Formula & Symmetry & Method & Result \\
\hline
potassium lithium plutonium bromide K$_{2}$LiPuBr$_{6}$ & P2$_{1}$/c & r2SCAN+rVV10 & formation enthalpy -1.93 eV/atom \\
sodium cadmium scandium chloride NaCd$_{2}$ScCl$_{8}$ & P2/m & r2SCAN+rVV10 & electric field gradient V$_{zz}$ at Sc 2.54 ×10²¹ V/m²; quadrupole asymmetry parameter for scandium 0.06; abs(C$_{Q}$) for Sc 13.5 MHz; highest zero-field quadrupole resonance frequency of the Sc nuclei 2.89 MHz \\
intermetallic Mg$_{4}$Ag$_{3}$In & P4/mmm & r²SCAN & avg. Bader charge (Mg) 1.55 e; avg. Bader charge (Ag) -1.57 e; avg. Bader charge (In) -1.47 e \\
intermetallic Ca$_{6}$PtAu$_{5}$ & Cmmm & r²SCAN & ħω_p (intraband, unscreened) 6.30 eV; lowest plasmon excitation energy 10.85 eV; −Re(ε)/Im(ε) at a wavelength of 633 nm 0.19; fraction of incident sunlight absorbed by an opaque specimen 34 %; T$_{lum}$ (film thickness 10 nm) 39 %; width of the hyperbolic region 0.00 eV \\